LDA run on Y3LuO6 [R3] finished: computed smallest direct gap = 4.315 eV